* aqueous conversion of [Ce(C2H5O7P2)(OH)(H2O)5]⁻ (square antiprismatic, doublet, ligand bound by 2 phosphoryl O, protonated at alcohol O and phosphoryl O) to [Ce(C2H5O7P2)(OH)(H2O)4]⁻ (capped octahedral, doublet, ligand bound by 2 phosphoryl O, protonated at alcohol O and phosphoryl O), balanced by liquid water; ligand, in any protonation state: 1-hydroxyethane-1,1-diphosphonate: r2SCAN-D4/SMD//B3LYP-D4 with no outer waters (remark: not checked against measurements; Ce's f orbital was held fixed, which can move it by several kJ/mol) standard Gibbs energy change at 25 °C 4.0 kJ/mol
* reaction Ru(acac)2(CO)2* → Ru(acac)2(CO)* + CO* on Ru(0001) precovered with 7.5 H per nm², 1.59 nm² cell, acac: acetylacetonate: RPBE//rev-vdW-DF2 (remark: any barrier to entering the layer is left out) energy of the transition state relative to the gas-phase reactant 1.05 eV
* amorphous SiO2 with 4.1 OH per nm², carrying the product of Mo(CO)6 → Mo(CO)5* + CO, reaction Mo(CO)5* + H2 → Mo(CO)4(H2)* + CO, 1.45 nm² cell, gas at 10 Pa: transition-state theory on HSE06-D3(BJ)//r2SCAN+rVV10 (remark: not checked against measurements; a higher saddle may lie on the way; an unconfirmed saddle; from a constrained structure, not a true saddle; one patch of a glass that a learned potential made; the slab has a lower form) log10 of the net rate per site in s⁻¹, ignoring competing reactions (150 °C) -9.0, log10 of the net rate per site in s⁻¹, ignoring competing reactions (250 °C) -6.5, log10 of the net rate per site in s⁻¹, ignoring competing reactions (350 °C) -4.9, log10 of the net rate per site in s⁻¹, ignoring competing reactions (450 °C) -3.7
* aqueous-phase Ge–H bond breaking induced by HF2⁻ in the GeH(SiH3)F–H cluster representing SiGe, microsolvated by 3 extra waters, 1 mol/L etchant, associative route: ωB97M-V/SMD//B3LYP-D4 (remark: this method missed its lab check; ωB97M-V's barriers for Ge and SiGe are far above those from measured etch rates) Gibbs energy barrier at 25 °C (largest rise from the reactants or any minimum reached first) 116.9 kJ/mol, log10 of the Eyring rate per bond in s⁻¹ (25 °C, 1 mol/L of etchant) -7.7, log10 of the second-order Eyring rate constant per bond in L mol⁻¹ s⁻¹ (25 °C, dilute limit) -7.7
* hydroxylated monoclinic ZrO2(-111) facet bearing 4.5 bridging OH groups per square nanometer, reaction Hf(MeCp)2Me2 → Hf(MeCp)2Me* + Me* (Hf(MeCp)2Me2 = dimethylbis(methylcyclopentadienyl)hafnium), at a gas pressure of 10 Pa, in a 1.33 nm² simulation cell: transition-state theory on ωB97M-V//r2SCAN+rVV10 (remark: r2SCAN+rVV10 missed its lab check on sticking probabilities; the product can fall back, so it assumes a further step that takes 1 s; with estimated vibrations) log10 of the net rate per site in s⁻¹, ignoring competing reactions (150 °C) 1.9, log10 of the net rate per site in s⁻¹, ignoring competing reactions (250 °C) -1.2, log10 of the net rate per site in s⁻¹, ignoring competing reactions (350 °C) -3.4, log10 of the net rate per site in s⁻¹, ignoring competing reactions (450 °C) -5.0
* dissociative ionization of gas-phase OsO2F2 by electron impact to give OsOF2⁺ + O + 2e⁻: B2GP-PLYP-D3(BJ)//ωB97X-D3(BJ) (remark: not checked against measurements) thermochemical threshold energy at 0 K 14.80 eV
* gaseous MoCl4(NCMe), name: (acetonitrile)tetrachloromolybdenum: binary-encounter-Bethe (BEB) theory on Hartree-Fock orbitals with an ωB97M-V threshold (remark: not checked against measurements; Hartree-Fock's electronic state may differ from DFT's) total electron-impact ionization cross section at 10 eV 0.292 Å², total electron-impact ionization cross section at 12 eV 0.747 Å², total electron-impact ionization cross section at 15 eV 3.02 Å², total electron-impact ionization cross section at 20 eV 8.18 Å², total electron-impact ionization cross section at 30 eV 15.4 Å², total electron-impact ionization cross section at 50 eV 21.3 Å²
* product complex of the gas-phase protolysis Sc(N(CH3)2)3 + HCl → Sc(N(CH3)2)2Cl + HN(CH3)2, multiplicity: singlet: ωB97X-D3(BJ) Sc-N distance (bond that the reaction breaks) 2.28 Å, Sc-N Mayer bond order (bond that the reaction breaks) 0.37, H-Cl distance (bond that the reaction breaks) 3.41 Å, H-Cl Mayer bond order (bond that the reaction breaks) 0.00, Sc-Cl distance (bond that the reaction forms) 2.38 Å, Sc-Cl Mayer bond order (bond that the reaction forms) 0.94
* gaseous Ir(acac)3⁻, anion of: tris(acetylacetonato)iridium: ωB97M-V//ωB97X-D3(BJ) (remark: the ion is at best metastable) ground-state spin multiplicity 2
* α-Al2O3, nitrogen-for-oxygen substitution (NO), charge +3, C1 symmetry, atom: the defect's N, with 2 O and 3 Al as neighbours: r2SCAN (remark: the structure may be metastable in r2SCAN) single-atom (Einstein) wavenumber (stiffest axis, with all other atoms held) 756 cm-1, single-atom (Einstein) wavenumber (middle axis, with all other atoms held) 615 cm-1, single-atom (Einstein) wavenumber (softest axis, with all other atoms held) 586 cm-1
* beta-Si3N4 [P63/m], interstitial Ti: r2SCAN (remark: the spin is unsure; a lower state may be missing) local moment on the Ti atom (charge +2, in its PAW sphere) 1.67 μB, local moment on the Ti atom (charge +1, in its PAW sphere) 2.13 μB, local moment on the Ti atom (charge 0, in its PAW sphere) 1.43 μB, local moment on the Ti atom (charge -1, in its PAW sphere) 0.64 μB
* Pt(111) with its terrace covered by 3.7 Br per nm², etch step *PtBr + *Br → PtBr2(g) (the Pt is an adatom, and takes Br from the terrace), surface unit cell of 1.07 nm²: RPBE//r2SCAN+rVV10 (remark: not checked against measurements; its electronic state is in doubt) reaction energy (to the adsorbed product in its lowest form found) -0.44 eV
* the gas-phase reaction WOCl → WCl + O: PBE0-D3(BJ) (remark: not checked against measurements) reaction enthalpy at 298 K 702.7 kJ/mol, reaction entropy at 298 K and 1 bar 118 J/(mol K)
* Ni4N [Pm-3m]: rev-vdW-DF2 (remark: not checked against measurements) harmonic enthalpy of formation at 298 K (from solid Ni and N2 gas at 1 bar) 0.056 eV/atom
* CH2C adspecies on the Si termination of C54 TiSi2(111): r2SCAN+rVV10//rev-vdW-DF2 (remark: the same calculation in rev-vdW-DF2 missed its lab check) formation energy (against CH4(g) and H2(g)) 2.65 eV
* hydroxylated MgO(111), with 13.1 bridging OH per nm², reaction O-H* + HfCl4 → O-HfCl3* + HCl (first ligand exchange), 0.91 nm² cell: transition-state theory on r2SCAN+rVV10 (remark: this method missed its lab check on barriers) log10 of the rate constant of crossing the barrier in s⁻¹ (from the adsorbed state, 100 °C) 8.1, log10 of the rate constant of crossing the barrier in s⁻¹ (from the adsorbed state, 200 °C) 9.2, log10 of the rate constant of crossing the barrier in s⁻¹ (from the adsorbed state, 300 °C) 9.9, log10 of the rate constant of crossing the barrier in s⁻¹ (from the adsorbed state, 400 °C) 10.4
* TaN [#187], free-standing wire, 0.62 nm across and running along [0001],, 8 atoms per unit cell, composition Ta4N4, T = 300 K, transport along the wire axis: r2SCAN (remark: not checked against measurements; partly reconstructed from the ideal cut; magnetic here, unlike the bulk, perhaps spuriously) ballistic conductance 2.00 G₀, ballistic conductance per cross-sectional area 0.519 ×10¹⁵ S/m², ratio to the bulk's ballistic conductance per area 22.0, ratio to the bulk's conductivity (at the same constant relaxation time) 38.4, share of the ballistic conductance in the better-conducting spin channel 50 %
* the reaction MoOCl4* → MoOCl3* + Cl* on Mo(110) precovered with 5.3 Cl per nm², 1.12 nm² cell: RPBE//rev-vdW-DF2 (remark: the layer rearranges into a higher form than its reference, and a lower one may exist; the clean surface's value is doubtful) energy of the transition state less that on the clean surface, both relative to the gas 2.47 eV
* F on O's site in amorphous In-Ga oxide (In:Ga = 1:1), mean over sites, Fermi level at the conduction band minimum, against ½F2 and ½O2: HISS (remark: a learned potential made the glass; not checked against measurements; some sites trap no further electrons; some of its traps are shallow in r2SCAN, and may ionise in a larger cell) formation energy (charge -1) 0.66 eV
* NiI adsorbate on a Ni/Si-terminated NiSi(010) slab (bulk axes b < a < c): RPBE//rev-vdW-DF2 (remark: the same calculation in rev-vdW-DF2 missed its lab check) formation energy (against Ni(s), HI(g) and H2(g)) -1.75 eV
* the gas-phase reaction YCl2(NHMe) → YCl2 + NHMe: a collision-limit estimate on ωB97M(2)//PBE0-D3(BJ) (remark: not checked against measurements) log10 of an upper bound on the high-pressure rate constant in s⁻¹ (200 °C) -24.1, log10 of an upper bound on the high-pressure rate constant in s⁻¹ (300 °C) -16.6, log10 of an upper bound on the high-pressure rate constant in s⁻¹ (400 °C) -11.4
* Al8Mo3 [#12]: r2SCAN+SOC (remark: not checked against measurements; it has a gap in HSE06, so may be no metal) Fermi surface area summed over both spins 0.671 Å⁻², mean Fermi velocity 2.46 ×10⁵ m/s, density of states at the Fermi level 0.0329 states/(eV atom)
* low-density a-InGaZnO4 (ρ = 5.53 g/cm³), Zn atom (bonded to 3 O and 1 H; to 4 O without the defect; 1.74 Å from the defect) at interstitial H (charge -1; as H on metal; nearest metals Zn at 1.6 Å, Zn at 1.7 Å, In at 2.3 Å, Ga at 3.3 Å and Zn at 3.5 Å): r2SCAN (remark: such values missed their lab check; a learned potential made the glass; usually not the lowest form at this charge) quadrupole coupling C_Q of ⁶⁷Zn 37.6 MHz, field-gradient asymmetry η 0.14
* Mo2N [#141], vacancy-mediated silver diffusion, substitutional on the Mo site, paired with V_Mo: optB86b-vdW on r2SCAN geometries (remark: not checked against measurements; the host's order may not be its lowest; the perfect host can distort, which makes this less sure; activation energies built on it missed their lab check) migration barrier (in all three dimensions) 3.50 eV, top of the highest hop in which the guest moves (above the lowest guest-vacancy pair) 1.48 eV